compound, symmetry, system, method, work function Φ [eV]
tetragonal BaMnP (barium manganese phosphide), P4/nmm, "(100)-oriented surface, slab thickness = 9.4 Å", r2SCAN, 2.7
orthorhombic WCrB (tungsten chromium boride), Immm, "(100)-oriented surface, slab thickness = 9.1 Å", r2SCAN, 4.5
tetragonal Ca-Sc-Au compound CaScAu4(101) surface, P4/mmm, slab thickness = 13.3 Å, r²SCAN+rVV10+SOC, 4.4
Ta-Au-Al compound Ta2AuAl, -, "(110) film, ~8 Å thick, outermost Al replaced by In", PBEsol, 4.5
hexagonal Sr3PtGa3Ge2 (strontium platinum gallium germanide), P-62m, "(10-10)-oriented surface, slab thickness = 6.2 Å", r2SCAN, 3.0
tetragonal Y2SiS(101) surface, I41/amd, slab thickness = 10.1 Å, PBEsol, 4.0
hexagonal Ta-Cu compound TaCu2(11-20) surface, P6/mmm, slab thickness = 4.2 Å, rev-vdW-DF2, 4.9
Rh2CoSe6 (rhodium cobalt selenide), -, "(100) film, approximately 9 Å thick, indexed in the ordered unit cell, with S on the outermost Se sites", HSEsol+SOC, 5.5